DFT results

With PBE, we obtain for FeCoB (Amm2) a cell parameter a of 7.097 Å, a b of 4.224 Å, a c lattice constant of 7.082 Å, a mass per unit volume of 7.859 g/cm3, a mean nearest-neighbour distance of 2.093 Å and a minimum distance from Fe to its nearest neighbors of 2.146 Å.
With LDA, we obtain for ordered Hf₀.₅Zr₀.₅NiSn (R3m) (uniaxial strain ε = +1% along [0001]) a cell parameter a of 4.224 Å, a c lattice constant of 20.96 Å, a mass per unit volume of 9.605 g/cm3, a mean nearest-neighbour distance of 2.592 Å, a minimum distance from Ni to its nearest neighbors of 2.589 Å and a d_max from Ni to its first coordination shell of 2.632 Å.
Calculations on ordered Hg₀.₅Zn₀.₅S (Cm) ((010)-plane biaxial strain: -1.5%) with r2SCAN yield a cell parameter a of 14.55 Å, a b of 4.031 Å, a c lattice constant of 9.478 Å, a mass per unit volume of 6.136 g/cm3, a mean nearest-neighbour distance of 2.395 Å and a minimum distance from S to its nearest neighbors of 2.329 Å.
Calculations on Gd3YNi4Sb4 (P-43m) (at 12 GPa) with PBEsol yield a cell parameter a of 6.098 Å, a mass per unit volume of 9.390 g/cm3, a mean nearest-neighbour distance of 2.641 Å and an avg. NN distance at the Gd site (4 neighbors) of 2.641 Å.